According to ωB97X-D3(BJ), gaseous RhMe2⁺ (triplet, cation of: dimethylrhodium) (remark: a ground state's spin is unsure) has a distance from central Rh to ligand C of 1.983 Å and an angle C-Rh-C of 105 deg.
According to DFT-r2SCAN, an O atom (bonded to 1 In and 2 Ga; 2.59 Å from the defect) at interstitial H (charge +1; as a hydroxyl; nearest metals Ga at 2.4 Å, In at 2.7 Å, Ga at 2.8 Å, In at 2.8 Å and In at 2.8 Å) in amorphous phase of In-Ga-Zn-O with 4:2:3 cation stoichiometry (remark: such values missed their lab check; a learned potential made the glass) has a nuclear quadrupole coupling constant C_Q of ¹⁷O of 5.97 MHz and a quadrupolar asymmetry of 0.14.
According to transition-state theory on r2SCAN+rVV10, bis(ethylcyclopentadienyl)ruthenium adsorbed on a full inhibitor layer of HCOOH (bound by HCOOH + NH2* → CHO2* + NH3; 4.3 per nm²), less one molecule per cell, on amorphous Si3N4 film surface with NH2 and NH site densities of 4.3 and 4.3 nm⁻², respectively (1.16 nm² cell, gas at 10 Pa) (remark: not checked against measurements; crowded by its periodic images; one patch of a glass that a learned potential made; the slab has a lower form; with estimated vibrations) has a lg θ_eq for molecular adsorption at 250 °C, with no reactions considered of -5.2.
At the RPBE//rev-vdW-DF2 level, loss of a C atom from CNH2* to the W(110) surface, leaving NH2* + C* (remark: not checked against measurements) shows an energy change of the surface reaction, each species adsorbed on its own of -0.69 eV.
According to DFT-r2SCAN, wurtzite-type AlN with magnesium substituted on 8.33% and titanium on 8.33% of the cation sites ((0001) film at -1% biaxial strain, one quasi-random Al40Mg4Ti4N48 cell, single domain) (remark: not checked against measurements) has a C11 of 383 GPa, a C12 of 152 GPa, a C13 of 115 GPa, a C33 of 341 GPa and a C44 of 108 GPa.
According to r2SCAN-D4//ωB97X-D3(BJ), fragmentation of a free InS molecule into the In⁻ anion and atomic sulfur upon electron capture (remark: not checked against measurements; an atom's spin-orbit lowering may be too small) has a thermodynamic energy threshold E_thr at 0 K of 2.77 eV.
According to rev-vdW-DF2//r2SCAN+rVV10, the reaction 1/2 H2(g) → H(surface) on initially clean Ni(111) after adsorption of 19.2 H atoms per nm² (0.62 nm² cell) (remark: r2SCAN+rVV10 missed its lab check; its electronic state is in doubt) has an average reaction energy from zero to this coverage of -0.51 eV and an average reaction energy from 14.4 per nm² to this coverage of -0.48 eV.
At the ωB97X-D3(BJ) level, gaseous CuFCl (name: chlorofluorocopper) shows an ω_harm (mode 1 of 4, numbered by increasing wavenumber) of 106 1/cm, an ω_harm (mode 2 of 4, numbered by increasing wavenumber) of 110 1/cm, an ω_harm (mode 3 of 4, numbered by increasing wavenumber) of 418 1/cm and an ω_harm (mode 4 of 4, numbered by increasing wavenumber) of 689 1/cm.
At the r2SCAN+rVV10 on rescaled rev-vdW-DF2 geometries level, a single Mg_Mo defect on a site 0.7 Å under the stepped (321) surface of Mo (remark: the same calculation in rev-vdW-DF2 missed its lab check on pure metals) shows an E_sub (Mg replacing Mo, solid Mg and Mo as references) of -0.38 eV and a segregation energy ΔE_seg referenced to a like site 4.0 Å beneath the surface (negative values favour this site) of -1.23 eV.
According to CCSD(T)//PBE0-D3(BJ), the gas-phase reaction S(OtBu)2 → S(OH)(OtBu) + Me2C=CH2 (remark: not checked against measurements) has a ΔH‡_298K for a single step of 220.8 kJ/mol.
According to DFT-PBEsol, 3-atom Ti cluster on the Cu(100) surface (lowest form found, unreacted with the surface) (remark: the same calculation in r2SCAN+rVV10 missed its lab check) has an energy gain per atom on clustering of isolated adatoms (positive if clustering is favorable) of 0.69 eV, an E_detach (one atom to an isolated adatom) of 1.16 eV, an excess energy per atom relative to the bulk metal of 1.00 eV and an average energy per atom needed to remove all atoms of the cluster from the surface to vacuum as free atoms of 4.82 eV.
According to DFT-HSE06, a carbon vacancy defect in 4H-SiC (space group P6_3mc, hexagonal) (4H polytype, charge -1, spin 1/2, on the quasi-cubic site of C, about Cs symmetry, nucleus: Si with 4 C at 1.88 to 1.90 Å, 3.11 Å from the atom with the most spin, mean of 2 alike) has a net spin within the atom's Voronoi cell of 0.018 electrons, a site-projected net spin of s character (PAW sphere) of 0.003 electrons, an integrated p spin density inside the atomic PAW sphere of 0.006 electrons and a d-orbital spin population in the atom's PAW sphere of 0.003 electrons.
At the DFT-HSE06 level, sulfur substituting for oxygen in alpha-Al2O3 (space group R-3c, rhombohedral) (net spin 1 μB at charge +3 and 0 μB at charge +2, in a metastable form at charge +3) (remark: one charge is never the lowest (negative U); such values missed their lab check) shows a structural relaxation energy of the q = +3 state from the atomic positions of the q = +2 state of 1.27 eV, a Huang–Rhys S of the final charge state +3 after a vertical transition at the geometry of charge state +2 of 27, an effective harmonic phonon energy of the q = +3 potential energy curve in the +3/+2 configuration coordinate diagram of 38 meV, a structural relaxation energy of the q = +2 state from the atomic positions of the q = +3 state of 1.85 eV, a Huang–Rhys S of the final charge state +2 after a vertical transition at the geometry of charge state +3 of 37 and an effective harmonic phonon energy of the q = +2 potential energy curve in the +3/+2 configuration coordinate diagram of 44 meV.
At the rev-vdW-DF2 with spin-orbit coupling level, a 5-layer stack of WS2 in AbA BcB CaC AbA CaC stacking (sites lettered from the bottom, anions in capitals) (remark: not checked against measurements) shows a valence-band maximum (VBM) at Γ vs. vacuum above the slab of -5.342 eV, a layer-projected weight of the valence band maximum (VBM) on layer 1 from the bottom of 1 %, a layer-projected weight of the valence band maximum (VBM) on layer 2 from the bottom of 11 %, a layer-projected weight of the valence band maximum (VBM) on layer 3 from the bottom of 35 %, a layer-projected weight of the valence band maximum (VBM) on layer 4 from the bottom of 42 % and a layer-projected weight of the valence band maximum (VBM) on layer 5 from the bottom of 10 %.
According to PBE0-D3(BJ)//ωB97X-D3(BJ), the gas-phase dissociative electron attachment e⁻ + MoHF → MoH⁻ + F (remark: not checked against measurements; a ground state's spin is unsure) has a thermodynamic energy threshold E_thr at 0 K of 4.53 eV.
At the transition-state theory on rev-vdW-DF2//r2SCAN+rVV10 (no better than guessing on published processes) level, the initial uptake of tricarbonyl(trimethylenemethane)ruthenium after the inhibitor (dimethylamino)trimethylsilane (100 Pa; a layer with a one-molecule gap in each cell wherever it stays) on clean Co(0001) compared with amorphous SiO2 with an OH density of 4.1 nm⁻² (precursor at 10 Pa) (remark: this method missed its lab check on sticking probabilities; first steps on ideal surfaces, not a film's selectivity; one patch of a glass that a learned potential made; the reference surface relaxed to a lower form; the slab has a lower form; this approach missed its lab check on selectivity; uptake on Co(0001) may be too high; uptake on SiO2 is rough) shows an orders of magnitude by which uptake on Co(0001) is faster than on SiO2 at 150 °C of 20.2.